Computed values

V5Ru4Pt (P4/mmm)
functional: DFT (r2SCAN)
total magnetic moment per atom: 0.60 μ_B/atom

monoclinic Fe-Ir compound Fe₂Ir₃ (C2/m), spins 120° spiral
functional: WC
total magnetic moment per atom: 0.00 μ_B/atom

Nd2FeCoO6 (P4/mmm), at 5 GPa
functional: revTPSS
remark: doubtful: the cells may be in different spin or electronic states, so their differences needn't come from the stated change
total magnetic moment per atom: 0.96 μ_B/atom

ZrNi2Cu (I4/mmm), on the lattice of ZrPd2Cu
functional: MS0
total magnetic moment per atom: 0.00 μ_B/atom

tetragonal scandium iron carbide (ScFeC₂) (P4/nmm)
functional: WC
total magnetic moment per atom: 0.22 μ_B/atom

orthorhombic Mn-W compound MnW₅ (Cmmm), spins alternating (010) planes
functional: DFT-PBEsol
total magnetic moment per atom: 0.00 μ_B/atom

trigonal tungsten molybdenum vanadium telluride (W₂MoVTe₈) (P3m1), +1.5% biaxial strain in the (0001) plane, other dimensions held
functional: r2SCAN+rVV10
total magnetic moment per atom: 0.08 μ_B/atom

cubic Pd-Mn-Ga compound Pd₂MnGa (Fm-3m), at 10 GPa
functional: DFT-PBEsol
total magnetic moment per atom: 1.02 μ_B/atom

trigonal SSe₅Ti₂V (P3m1), +3% shear strain between [11-20] and [1-100]
functional: DFT (LDA)
total magnetic moment per atom: 0.11 μ_B/atom

Li3CuBr6 (R3)
functional: PBEsol+U+D3(BJ)
total magnetic moment per atom: 0.20 μ_B/atom

trigonal Mo₃S₅Te₃Zr (P3m1)
functional: DFT (LDA)
total magnetic moment per atom: 0.00 μ_B/atom

bcc Fe (Im-3m), spins up-up-down
functional: DFT (r2SCAN)
total magnetic moment per atom: 0.83 μ_B/atom
experimental value: Fe (Im-3m): saturation moment per atom 2.22 μB (ground state)

orthorhombic Co-Ni-Pt compound Co₅Ni₃Pt₂ (Amm2)
functional: hybrid DFT (HSE06)
total magnetic moment per atom: 1.32 μ_B/atom

trigonal Ru-Rh-Co compound Ru₃Rh₂Co₇ (P3m1)
functional: BEEF-vdW
total magnetic moment per atom: 1.00 μ_B/atom

tetragonal Nb₂Pb₄Sb₄TaV (I4mm)
functional: DFT (r2SCAN)
total magnetic moment per atom: 0.18 μ_B/atom

cubic Nb-Co-Pt compound NbCo₄Pt (F-43m)
functional: PBEsol+SOC
total magnetic moment per atom: 0.74 μ_B/atom